CH₃CH(CH)NCHCH on a NiSi(010) surface terminated by both Ni and Si atoms (indexed with b < a < c)
functional: optB88-vdW//rev-vdW-DF2
remark: the same calculation in rev-vdW-DF2 missed its lab check
formation energy (against CH4(g), NH3(g) and H2(g)): 4.04 eV